DFT results

formula, symmetry, functional, ΔHf [eV per atom], measured
Zr₄Al₅, I4/mmm, r2SCAN meta-GGA, -0.46, -
bcc V, -, r2SCAN+rVV10, 0.00, -
orthorhombic SrSnO₃, Pnma, r2SCAN+rVV10, -2.57, -
FeSi-type RuSi, P2₁3, r2SCAN0, -0.96, "RuSi (phase not stated): formation enthalpy -84.098 kJ/mol, or -0.43581 eV/atom"
Sr₃CaO₄, Cmmm, r2SCAN meta-GGA, -3.01, -
ZnGa2GeN4, Pmn21, r2SCAN meta-GGA, -0.48, -
TiNb₂C, Cmmm, r2SCAN meta-GGA, -0.36, -
Cu₂Al₂SeS₃, C2, r2SCAN meta-GGA, -0.92, -
HoNiC₂, Amm2, r2SCAN meta-GGA, -0.47, -
Zn₃O(SO₄)₂, P2₁/m, r2SCAN+rVV10, -1.61, "Zn3O(SO4)2 (phase not stated): formation enthalpy -2320.4 kJ/mol, or -1.7178 eV/atom (298 K)"
Ag₂HgSiSe₂S₂, C2, r2SCANh, -0.41, -
CaPtSi₃, I4mm, GGA-PBEsol, -0.72, -